Computed values

Crystal, Case, Method, Remark, Result
Q³ α-cristobalite SiO2(101) surface (4.9 SiOH nm⁻²), "band of the Si-O stretch of O bonded to Al and Si (mixed with the Al-O stretch of O bonded to Al and Si; one mode per cell) at the reacting site after the step Al-O-H* + HfCl4 → Al-O-HfCl3* + HCl (earlier: AlMe3 monomer binds at O-H and loses Me as CH4, then H2O replaces the grafted group's Me with OH, releasing CH4 (twice)), supercell cross-section 1.6 nm²", PBEsol, such values missed their lab check in r2SCAN+rVV10; the product may have lower forms, harmonic vibrational wavenumber ν̃ 1110 1/cm
bare (110)-oriented Mo, "band of the symmetric Mo-F stretch of F bonded to three Mo (2 modes per cell) at the reacting site before the step WF4* → WF3* + F* (earlier: WF6 dissociates at its bond to F, then the fragment gives F to the face), supercell cross-section 1.1 nm²", r2SCAN+rVV10, such values missed their lab check in r2SCAN+rVV10, harmonic freq. (intensity-weighted avg.) 419 1/cm